First-principles data

We ran r2SCAN+D3(BJ)+SOC on PtPd3 intermetallic (space group No. 187) and found that its density of states within about 0.2 eV of the Fermi level is 1.826 states/eV per atom and its mean Fermi velocity is 2.585 10⁵ m/s.

We ran optB86b-vdW on the (11-20) surface of MgCdSTe (space group R3m) (10.8 Å film) and found that its calculated band gap is 1.39 eV.

We ran optB88-vdW on RbTlIn2I2Cl2 (space group No. 10) (remark: doubtful) and found that its electron effective mass is 0.45 m_e.

When the (100) surface of Mg2InBi (space group Pmmn) (10.5 Å film) is calculated with SOGGA, the work function is 3.67 eV.